DFT results

crystal  symmetry  case  functional  remark  result
hexagonal Ga₂InAu₂  P6₃/mmc, #194  Cd-on-Ga substitution, 25% Cd  DFT (PBEsol)  -  density of states within about 0.4 eV of the Fermi energy 0.346 states/eV per atom
rock-salt LaO  Fm-3m  N substituting for O, 1 in 16  AM05  -  density of states within about 0.4 eV of the Fermi energy 0.433 states/eV per atom
hexagonal antiperovskite Ba₃LiN  -  neutral N vacancy, 30-atom cell  r2SCAN+rVV10  -  density of states within about 0.4 eV of the Fermi energy 0.872 states/eV per atom
monoclinic MoTiZrSi₆  P2, #3  -  DFT (PBE)  -  density of states within about 0.4 eV of the Fermi energy 0.295 states/eV per atom
orthorhombic Nb₇TaN₈  Pmm2, #25  vanadium-on-Nb substitution (site 5 of 7), 7.14% V  DFT (PBE)  -  density of states within about 0.4 eV of the Fermi energy 0.217 states/eV per atom
C15 ScAl2  Fd-3m  neutral Al-on-Sc antisite, 24-atom cell  WC  -  density of states within about 0.4 eV of the Fermi energy 0.514 states/eV per atom
orthorhombic NbRuO₄  Cmmm, #65  neutral Ru vacancy, 24-atom cell  LAK  -  density of states within about 0.4 eV of the Fermi energy 0.543 states/eV per atom
cubic SnFe₂V  Fm3̄m, #225  -  DFT (PBEsol)  not the ground state  density of states within about 0.4 eV of the Fermi energy 1.035 states/eV per atom; DOS spin polarization near E_F 40.31 %; highest spin moment of any atom 0.588 μ_B
trigonal MoNbSe₂S₂  P3m1, #156  neutral Se-on-Mo antisite, 24-atom cell  SCAN  -  density of states within about 0.4 eV of the Fermi energy 0.499 states/eV per atom
orthorhombic Sn₂CdAg₅  Pmm2, #25  Zn-on-Cd substitution, 1 in 4  r2SCAN+D3(BJ)  -  density of states within about 0.4 eV of the Fermi energy 0.254 states/eV per atom
cubic AlMo₆Si  Pm3̄, #200  As-on-Si substitution, 1 in 4  DFT (PBE)  -  density of states within about 0.4 eV of the Fermi energy 0.490 states/eV per atom
TaNb3N4  P-6m2  Sn substituting for Nb (site 2 of 2), 1 in 12  DFT (PBE)  doubtful  density of states within about 0.4 eV of the Fermi energy 0.150 states/eV per atom